BeS2Zn (#122)
functional: DD-r2SCANH with spin-orbit coupling
calculated band gap: 4.70 eV

ErVO4 (I41/a)
functional: HSE06
remark: 4f levels left out
calculated band gap: 4.27 eV